Simulation summary

At the r2SCAN+rVV10 level, trimethoxy(propyl)silane adsorbed on amorphous MoO₃ with 4.1 × 10¹⁴ OH/cm² (model of Mo native oxide) (1.46 nm² periodic slab model) (remark: one patch of a glass that a learned potential made) shows a shortest distance from the molecule's O to the surface's H of 1.52 Å and a net Bader charge of the adsorbed molecule of 0.09 e.
At the r2SCAN-D4/SMD//B3LYP-D4 with no outer waters and a literature proton hydration energy level, the aqueous-phase deprotonation step [ZrCl₃(OH)(H₂O)₂] → [ZrCl₃(OH)₂(H₂O)]⁻ + H⁺ (remark: the same calculation in ωB97M-V/SMD missed its lab check; the method's mean absolute error on like measurements is 4.0 log units) shows a pKa at 25 °C of 1.1.
According to HSE06 ΔSCF on r2SCAN+rVV10 geometries, a surface Al atom (bonded to 3 O, and to S of the adsorbate; level with the adsorbate-free surface's top heavy atom) beside reacted H2S (split into SH (on Al) and H (on O)) on bare amorphous Al₂O₃ substrate (0.90 nm⁻² coverage) (remark: its lab check passed, but had no case like this; one small patch, and a learned potential made the glass; other products may be lower) has a core-level Al 2p3/2 binding-energy shift (relative to the substrate's own line) of -0.43 eV.
According to ωB97X-D3(BJ), gaseous MnF3⁺ (quartet, cation of: manganese trifluoride) has a Hirshfeld charge on the Mn atom of 1.05 e, a Hirshfeld charge on each F atom of -0.02 e, a Hirshfeld spin population on the Mn atom of 2.85 and a Hirshfeld spin population on each F atom of 0.05.